Calculated properties

* CdAuAgGeTe4 (space group I-4): HISS computed band gap 0.83 eV
* CuY2Lu (space group P4/mmm), on the lattice of LaY2Cu: SCAN computed band gap 0.00 eV